Calculated properties

Crystal & Symmetry & Case & Functional & Result \\
\hline
orthorhombic Nd2O5Ti & - & at T = 300 K & DFT (r2SCAN) & phonon frequency below which 50% of the heat is carried 49 cm-1; phonon frequency below which 90% of the heat is carried 162 cm-1 \\
hexagonal ClO12P3Sr5 & P63/m, no. 176 & - & DFT (r2SCAN) & position of the strongest infrared absorption band 1015 cm-1; integrated intensity of the strongest infrared absorption band 4636 km/mol; IR intensity summed over all modes 11839 km/mol; highest infrared-active longitudinal optical mode frequency 1102 cm-1 \\
orthorhombic BaDy2MnO5 & Pnma, no. 62 & at T = 600 K & r²SCAN+U & median phonon MFP for thermal transport 19 nm; median group speed of heat-conducting phonon modes 2.6 km/s; median relaxation time of heat-carrying phonons 5.7 ps \\
orthorhombic AuMgO2 & Cmmm, no. 65 & - & DFT (r2SCAN) & F_vib(50 K) 60 meV atom⁻¹; F_vib(100 K) 58 meV atom⁻¹; F_vib(200 K) 48 meV atom⁻¹; F_vib(298 K) 30 meV atom⁻¹; F_vib(600 K) -63 meV atom⁻¹; F_vib(1000 K) -243 meV atom⁻¹ \\